| Formula | Space group | Functional | Remark | Magnetization M [μ_B/atom] |
|---|---|---|---|---|
| C2Cl4F2 | No. 12 | rev-vdW-DF2 | - | 0.00 |
| Co2ZrSi2 | No. 139 | DFT-r2SCAN | - | 0.00 |
| RuSr3O6 | No. 148 | r2SCAN+U | the magnetic order is undecided | 0.00 |
| CuY2CsS4 | No. 63 | DFT-r2SCAN | - | 0.00 |
| V3BaO8 | No. 8 | DFT-r2SCAN | the magnetic order is undecided | 0.08 |
| Mn2NiTl2O6 | No. 148 | DFT-HSE06 | the magnetic order is undecided | 0.36 |
| Pt3Mg2O8 | No. 166 | DFT-r2SCAN | - | 0.00 |
| ordered MgSiAs1.5P0.5 | No. 5 | DFT-r2SCAN | - | 0.00 |
| Mn2GaO5B | No. 55 | r2SCAN+U | - | 0.00 |
| pekovite (SrSi2B2O8) | - | DFT-r2SCAN | - | 0.00 |
| aluminate sodalite Al6Ca4O12S | - | DFT-r2SCAN | - | 0.00 |
| Ru4V3Si | No. 123 | DFT-r2SCAN | - | 0.31 |